formula & case & method & remark & mean abs(C_Q) of Ga-71 over all sites [MHz] & average absolute ⁷¹Ga NQCC (C_Q) across the 31 sites bonded to 4 O atoms [MHz] & average absolute ⁷¹Ga NQCC (C_Q) across the 16 sites bonded to 5 O atoms [MHz] \\
\hline
a-In–Ga–Zn–O with cation ratio In:Ga:Zn = 1:4:1 & 48 Ga atoms, undefected host, quenched structure no. 3 & r2SCAN & such values missed their lab check; a learned potential made the glass & 15.8 & 16.7 & 14.5 \\